Simulation summary

trigonal AgCuF₆Ge (space group P-31c)
functional: r²SCAN
nearest neighbours (Ge–F): 1.81 Å
nearest neighbours (Cu–F): 2.23 Å
nearest neighbours (Ag–F): 2.47 Å

monoclinic CeGd₃N₄ (space group P2/c)
functional: r²SCAN
nearest neighbours (Ce–N): 2.48 Å
nearest neighbours (Gd–N): 2.49 Å